First-principles data

## a-In-Zn-O (cation ratio In:Zn = 2:1), In atom (bonded to 4 O and 1 H; to 5 O without the defect; 2.03 Å from the defect) at an O vacancy holding one H (charge +1; as H on metal; the missing O was bonded to 3 In and 1 Zn; nearest metals In at 2.1 Å, Zn at 2.4 Å, In at 2.6 Å, In at 2.7 Å and In at 3.0 Å)
HSE06 on r2SCAN geometries results
remark: such values missed their lab check, which had only other elements; a learned potential made the glass; includes a lasting rearrangement of the glass
¹¹⁵In C_Q: -174 MHz

## amorphous In-Ga oxide (In:Ga = 1:2), In atom (bonded to 5 O at 2.07 to 2.28 Å), defect-free, quenched sample 3
r2SCAN with semicore states results
remark: such values missed their lab check, which had only other elements; a learned potential made the glass
¹¹⁵In C_Q: 356 MHz